First-principles data

Σ65 (970)[001] symmetric tilt grain boundary in bcc Mo by r²SCAN => nearest-neighbor Mo-Mo distance (shortest) 2.44 Å